A surface N atom (bonded to H and 2 Si, and to Hf of the adsorbate; donating an H bond to N; 2.1 Å below the adsorbate-free surface's top heavy atom) beside the adsorbed product of the step N-H* + Hf(NMe2)4 → N-Hf(NMe2)3* + HNMe2 on amorphous Si₃N₄ (NH₂: 4.3 nm⁻², NH: 4.3 nm⁻²) (θ = 0.86 nm⁻²) was studied in r2SCAN+rVV10 (remark: one small patch, and a learned potential made the glass; the surface is metastable, as it has a lower form; the product may have lower forms), where its r(N-H) equals 1.03 Å, its shortest N–Si bond equals 1.77 Å, its longest N–Si bond length equals 1.83 Å, its substrate–adsorbate bond distance d(N–Hf) equals 2.33 Å and its H-bond distance between its own H and the accepting N atom equals 2.23 Å.